First-principles data

r²SCAN predicts that orthorhombic Rh2Ca4Ba [Ima2] has a mean Bader charge (Ba) of 0.83 e, a mean Bader charge (Ca) of 1.05 e and a mean Bader charge (Rh) of -2.41 e.
r²SCAN predicts that orthorhombic SnNi2Mg6 [Immm] has a mean Bader charge (Mg) of 1.42 e, a mean Bader charge (Ni) of -2.94 e and a mean Bader charge (Sn) of -2.62 e.
r²SCAN gives LaZn2Ga5 [Immm] a mean Bader charge (La) of 1.47 e, a mean Bader charge (Zn) of -0.12 e and a mean Bader charge (Ga) of -0.25 e.
r²SCAN gives tetragonal Pt3FeCa2Si4 [P-4m2] a mean Bader charge (Ca) of 1.42 e, a mean Bader charge (Fe) of 0.19 e, a mean Bader charge (Pt) of -1.94 e and a mean Bader charge (Si) of 0.70 e.
r2SCAN+rVV10 predicts that monoclinic Sc3Br7Cl [Cm] has a mean Bader charge (Sc) of 1.82 e, a mean Bader charge (Br) of -0.67 e and a mean Bader charge (Cl) of -0.76 e.
r2SCAN+rVV10 gives orthorhombic NaOH·H2O [Pbca] a mean Bader charge (Na) of 0.88 e, a mean Bader charge (O) of -1.35 e and a mean Bader charge (H) of 0.61 e.
r2SCAN+rVV10 gives orthorhombic In2BiS4 [Imma] a mean Bader charge (Bi) of 1.38 e, a mean Bader charge (In) of 1.23 e and a mean Bader charge (S) of -0.96 e.
r2SCAN+rVV10 predicts that rock-salt CaTe [Fm-3m] has a mean Bader charge (Ca) of 1.48 e and a mean Bader charge (Te) of -1.48 e.
r²SCAN gives orthorhombic Sn2InPt3Ce3 [Amm2] a mean Bader charge (Ce) of 1.50 e, a mean Bader charge (Pt) of -1.56 e, a mean Bader charge (In) of 0.15 e and a mean Bader charge (Sn) of 0.02 e.
r²SCAN predicts that orthorhombic Pt5NiHf2 [Pbam] has a mean Bader charge (Hf) of 1.96 e, a mean Bader charge (Ni) of -0.04 e and a mean Bader charge (Pt) of -0.78 e.
r²SCAN predicts that monoclinic SnTi3O8 [P2] has a mean Bader charge (Ti) of 2.37 e, a mean Bader charge (Sn) of 2.62 e and a mean Bader charge (O) of -1.22 e.
r2SCAN+rVV10 gives monoclinic TcVSe4 [Cm] a mean Bader charge (V) of 1.34 e, a mean Bader charge (Tc) of 0.62 e and a mean Bader charge (Se) of -0.49 e.